Calculated properties

[r²SCAN] SrWO4 (strontium tungstate) (space group P2_1/c): formation energy = -2.83 eV/atom [lab value: SrWO4 (I41/a): formation enthalpy = -398.3 kcal/mol (298 K)]
[r2SCAN+U+rVV10] VO(HCO2)2 (space group P42_12) (remark: the magnetic order is undecided): largest atomic moment = 0.73 μB, magnetisation = 0.09 T, lead of parallel spins over the best other order = 0.0 meV per magnetic atom